First-principles data

When the band of the antisymmetric deformation of SiH3 bonded to Si (4 modes per cell) at the reacting site after the step Si2H6(g) → SiH3* + SiH3* (at the two atoms of one dimer (bare Si and bare Si)) on otherwise H-covered Si0.5Ge0.5(001)-2×1 (2.5 nm² cell) is calculated with PBEsol (remark: the product may have lower forms), the harmonic vibrational frequency (intensity-weighted average) is 886 1/cm. When the transition state of the gas-phase silylation Si(CH3)4 + Si2H6 → CH3Si(CH3)2SiH3 + SiH3CH3 (singlet path) is calculated with ωB97X-D3(BJ), the interatomic distance R(Si-C) of the incipient bond is 2.05 angstrom and the Si–C Mayer bond order (forming bond) is 0.64. When an O atom (neighbours In at 2.09 Å (which has 5 O), In at 2.10 Å (5 O), In at 2.14 Å (5 O); 2.63 Å from the defect) at an O vacancy (charge +2; the missing O was bonded to 2 In and 2 Zn; nearest metals Zn at 2.2 Å, In at 2.4 Å, In at 2.4 Å, Ga at 3.0 Å and Zn at 3.5 Å) in amorphous InGaZnO4 (a-InGaZnO4) (1 eV smearing, energy calibration from the experimental ZnO peak position) is calculated with LAK with a full core hole on r²SCAN geometries (remark: not checked against measurements; a learned potential made the glass; includes a lasting rearrangement of the glass), the cross section at the 1st of 4 maxima in the O K-edge NEXAFS spectrum is 0.90 Mb, the peak absorption cross section at the oxygen K edge (2nd peak out of 4) is 0.58 Mb, the O K-edge XANES intensity at the top of peak 3 of 4 (as a cross section) is 0.60 Mb and the O K-edge absorption cross section at the 4th of 4 peaks is 0.50 Mb. When an O atom (in O3Ru; bonded to Ru, and to Si of the surface) of reacted RuO4 (split into O2Ru (on Si) and 2 × O (on Si)) on hydrogen-passivated Si(100)-2×1 surface with a single H on every dimer atom (adsorption density 0.85 nm⁻²) is calculated with r²SCAN on r²SCAN+rVV10 geometries (remark: other products may be lower), the Bader atomic charge q(O) in the electronic ground state is -1.31 e, the final-state Bader charge of O, including the core-hole charge is -0.83 e and the adsorbate Bader electron gain in the core-hole state (overstates charge transfer) is 0.55. When the reaction SiMe3Cl → SiMe3* + Cl* (dissociative adsorption) on clean monoclinic HfO2(-111) (1.31 nm² slab cell) is calculated with r²SCAN+rVV10, the ZPE correction to the activation barrier, relative to the adsorbed state is -0.02 eV, the ΔE_ZPE of the TS with respect to the separated reactants is -0.02 eV, the zero-point correction to E_ads before reaction is 0.00 eV and the ZPE contribution to the overall reaction energy, from the separated reactants to the product is 0.00 eV. When the reaction O-H* + Ru(acac)2(CO)2 → O-Ru(acac)(CO)2* + Hacac (Ru(acac)2(CO)2 = bis(acetylacetonato)dicarbonylruthenium) at a full inhibitor layer of (dimethylamino)trimethylsilane (bound by SiMe3(NMe2) + H* → SiC3H9* + C2H7N; 2.8 per nm²), less one molecule per cell, on a-SiO2 (4.1 OH/nm²) (1.45 nm² supercell, gas pressure 10 Pa) is calculated with transition-state theory on optB88-vdW//r²SCAN+rVV10 (remark: not checked against measurements; from a constrained structure, not a true saddle; one patch of a glass that a learned potential made; the slab has a lower form; the top may be a constrained point on the way into the layer; with estimated vibrations), the base-10 logarithm of the reverse rate coefficient in s⁻¹ at 250 °C is 5.8 and the log10 of the reaction probability at 250 °C is -13.2. We ran RPBE on Si2H6 adsorbed on the clean Mo(110) surface (coverage 0.89 per nm², reacted: split into 2 × SiH3 (on Mo), 1 Si-Si bond opened) (remark: the same calculation in r2SCAN+rVV10 missed its lab check; other products may be lower) and found that its reactive adsorption energy from the gas (negative if exothermic) is -3.59 eV. We ran HISS on an As-on-Ga antisite in GaAs (total magnetic moment 1 μB for q = +1 and 0 μB for q = 0) (remark: this level is far from its measurements; such values missed their lab check) and found that its free-to-bound emission linewidth at 0 K (electron capture in charge state +1) is 0.13 eV and its FWHM at 0 K of the luminescence from hole capture by a centre of charge 0 is 0.12 eV.